Computed values

Crystal & Symmetry & Case & Theory & Mean density of states in a window of roughly ±0.4 eV centred on E$_{F}$ [states/eV per atom] \\
\hline
rhombohedral GeSi$_{15}$ & R3, No. 146 & substitutional aluminum on the silicon site (site 5 of 7), 1/30 substitution & GFN1-xTB (tight binding) & 0.288 \\